lithium uranium fluoride LiUF4 (C2/c) by r2SCAN+U → average partial charge on lithium by Bader partitioning 0.92 e, average partial charge on uranium by Bader partitioning 2.40 e, average partial charge on fluorine by Bader partitioning -0.83 e
C6H7BrClN (Pca21) by r2SCAN+rVV10 → average partial charge on carbon by Bader partitioning 0.06 e, average partial charge on hydrogen by Bader partitioning 0.26 e, average partial charge on nitrogen by Bader partitioning -1.18 e, average partial charge on bromine by Bader partitioning -0.72 e, average partial charge on chlorine by Bader partitioning -0.26 e
SnRbCsTeS2 (C2/m) by r2SCAN+rVV10 → average partial charge on cesium by Bader partitioning 0.81 e, average partial charge on rubidium by Bader partitioning 0.81 e, average partial charge on tin by Bader partitioning 1.33 e, average partial charge on tellurium by Bader partitioning -0.82 e, average partial charge on sulfur by Bader partitioning -1.06 e
lanthanum actinium nitride La4AcN5 (Immm) by r2SCAN meta-GGA → average partial charge on lanthanum by Bader partitioning 1.81 e, average partial charge on actinium by Bader partitioning 1.93 e, average partial charge on nitrogen by Bader partitioning -1.84 e
CaCd2P2 (P-3m1) by r2SCAN meta-GGA → average partial charge on calcium by Bader partitioning 1.47 e, average partial charge on cadmium by Bader partitioning 0.57 e, average partial charge on phosphorus by Bader partitioning -1.30 e
Rb2Zn2Te3 (C2/m) by r2SCAN+rVV10 → average partial charge on rubidium by Bader partitioning 0.78 e, average partial charge on zinc by Bader partitioning 0.58 e, average partial charge on tellurium by Bader partitioning -0.91 e
calcium lanthanum palladium germanide CaLaPd5Ge2 (P4/mmm) by r2SCAN meta-GGA → average partial charge on calcium by Bader partitioning 1.46 e, average partial charge on lanthanum by Bader partitioning 1.50 e, average partial charge on palladium by Bader partitioning -0.57 e, average partial charge on germanium by Bader partitioning -0.06 e
rubidium bismuth beryllium chloride RbBiBe2Cl8 (R-3) by r2SCAN+rVV10 → average partial charge on rubidium by Bader partitioning 0.89 e, average partial charge on bismuth by Bader partitioning 1.80 e, average partial charge on beryllium by Bader partitioning 1.72 e, average partial charge on chlorine by Bader partitioning -0.77 e
NiIr3 (Cmmm) by r2SCAN meta-GGA → average partial charge on nickel by Bader partitioning 0.43 e, average partial charge on iridium by Bader partitioning -0.14 e
hafnium iridium silicide Hf3Ir2Si3 (Cmcm) by r2SCAN meta-GGA → average partial charge on hafnium by Bader partitioning 1.57 e, average partial charge on iridium by Bader partitioning -1.97 e, average partial charge on silicon by Bader partitioning -0.25 e
gadolinium tantalum silicide GdTaSi (P4/nmm) by r2SCAN meta-GGA → average partial charge on gadolinium by Bader partitioning 1.29 e, average partial charge on tantalum by Bader partitioning 0.46 e, average partial charge on silicon by Bader partitioning -1.75 e
rubidium copper cadmium fluoride Rb4CuCd3F12 (I4/mmm) by r2SCAN+U → average partial charge on rubidium by Bader partitioning 0.91 e, average partial charge on copper by Bader partitioning 1.46 e, average partial charge on cadmium by Bader partitioning 1.49 e, average partial charge on fluorine by Bader partitioning -0.80 e
CuKTeSe3 (P21/m) by r2SCAN+rVV10 → average partial charge on potassium by Bader partitioning 0.81 e, average partial charge on copper by Bader partitioning 0.35 e, average partial charge on tellurium by Bader partitioning 0.94 e, average partial charge on selenium by Bader partitioning -0.70 e
thorium nitride Th3N4 (R-3m) by r2SCAN meta-GGA → average partial charge on thorium by Bader partitioning 2.39 e, average partial charge on nitrogen by Bader partitioning -1.79 e
RhPd8Zn2 intermetallic (C2/m) by r2SCAN meta-GGA → average partial charge on rhodium by Bader partitioning -0.06 e, average partial charge on palladium by Bader partitioning -0.14 e, average partial charge on zinc by Bader partitioning 0.57 e
calcium nickel germanide CaNi4Ge6 (I-42m) by r2SCAN meta-GGA → average partial charge on calcium by Bader partitioning 1.38 e, average partial charge on nickel by Bader partitioning -0.24 e, average partial charge on germanium by Bader partitioning -0.07 e
FePt5 intermetallic (Amm2) by r2SCAN meta-GGA → average partial charge on iron by Bader partitioning 0.95 e, average partial charge on platinum by Bader partitioning -0.19 e
La4RuIr2 intermetallic (C2/m) by r2SCAN meta-GGA → average partial charge on lanthanum by Bader partitioning 1.19 e, average partial charge on ruthenium by Bader partitioning -1.41 e, average partial charge on iridium by Bader partitioning -1.67 e
ordered SrMg2Ge1.5Si0.5 (P-4m2) by r2SCAN meta-GGA → average partial charge on strontium by Bader partitioning 1.37 e, average partial charge on magnesium by Bader partitioning 1.50 e, average partial charge on germanium by Bader partitioning -2.37 e, average partial charge on silicon by Bader partitioning -1.65 e
C10H10F2S2 (P-1) by r2SCAN+rVV10 → average partial charge on carbon by Bader partitioning 0.08 e, average partial charge on hydrogen by Bader partitioning 0.06 e, average partial charge on sulfur by Bader partitioning 0.00 e, average partial charge on fluorine by Bader partitioning -0.69 e
tetragonal Na3SbS4 by r2SCAN meta-GGA → average partial charge on sodium by Bader partitioning 0.87 e, average partial charge on antimony by Bader partitioning 1.64 e, average partial charge on sulfur by Bader partitioning -1.07 e
CaCuZnAl intermetallic (R3m) by r2SCAN meta-GGA → average partial charge on calcium by Bader partitioning 1.40 e, average partial charge on copper by Bader partitioning -1.47 e, average partial charge on zinc by Bader partitioning -0.93 e, average partial charge on aluminum by Bader partitioning 1.00 e
Y2In5Sn intermetallic (Pbam) by r2SCAN meta-GGA → average partial charge on yttrium by Bader partitioning 1.48 e, average partial charge on indium by Bader partitioning -0.44 e, average partial charge on tin by Bader partitioning -0.77 e
IrSbTe (Pca21) by r2SCAN meta-GGA → average partial charge on iridium by Bader partitioning -0.62 e, average partial charge on antimony by Bader partitioning 0.57 e, average partial charge on tellurium by Bader partitioning 0.05 e